Crystal & Symmetry & System & Theory & Remark & Result \\
\hline
cubic Ca2AuAg & Fm-3m & neutral missing gold atom (VAu), supercell size: 32 atoms & r2SCAN+SOC & - & density of states within about 0.4 eV of the Fermi energy 0.591 states/eV per atom \\
RbCuFCl2 & I4/mcm & (100) surface, 10.9 Å film & HSE06 hybrid DFT & doubtful: it includes the strain energy of another functional's geometry & surface energy σ 0.2 J/m^2 \\
In2Al2P3As & Fmm2 & neutral In interstitial, 32-atom cell & r2SCAN+SOC & - & calculated widest DOS gap near the Fermi level EF 0.401 eV; calculated HOMO-LUMO energy gap ΔEHL 0.000 eV \\
orthorhombic TlCO2H (001) & Pnna & 5.8 Å thick & DFT (PBEsol) & - & electron affinity χ 3.7 eV \\
monoclinic ordered KHf0.5Zr0.5O3 & Cm & - & HSE06 hybrid DFT & - & heat of formation -2.6 eV/atom \\
YAgS2 & P3m1 & - & PET-OMat-S (machine-learned potential) & - & bulk modulus B0 60 GPa \\
L12 VIr3 & - & hafnium replacing vanadium (Hf_V), 1 out of 8 & r2SCAN meta-GGA & doubtful & ΔE_sub -1.2 eV \\
orthorhombic ordered InAs0.5Sb0.5 (110) & Pmc2_1 & 3.9 Å thick & HSE06 hybrid DFT & - & VBM depth below vacuum 5.3 eV \\
trigonal Np2TaRh9 & P-3m1 & - & MACE-MPA-0 (machine-learned potential) & - & heat of formation -0.5 eV/atom \\
tetragonal Ti8Sn & I4/mmm & neutral tin-on-titanium antisite defect (SnTi) (next to 1 Sn and 11 Ti), 27-atom cell, Ti-rich growth conditions & HSE06 hybrid DFT & doubtful: it includes the strain energy of another functional's geometry & defect formation energy 0.2 eV \\
tetragonal Mg2Sc3Ag & P4/mmm & - & DFT (PBEsol) & - & elastic constant C33 67.06 GPa; elastic constant C44 49.53 GPa; VRH Poisson's ratio 0.293 \\
C15b MgCu4Sn & - & zinc replacing tin (ZnSn), 1 out of 4 & r2SCAN meta-GGA & - & density of states within about 0.4 eV of the Fermi energy 0.321 states/eV per atom \\